monoclinic C₆H₃KN₂O₄ (Cc), n-type carriers
functional: r2SCAN + spin-orbit coupling
highest power factor normalised by the relaxation time at room temperature: 8.5 ×10¹⁰ W/(m K² s)
highest power factor normalised by the relaxation time at 600 K: 16 ×10¹⁰ W/(m K² s)
highest power factor normalised by the relaxation time at 900 K: 20 ×10¹⁰ W/(m K² s)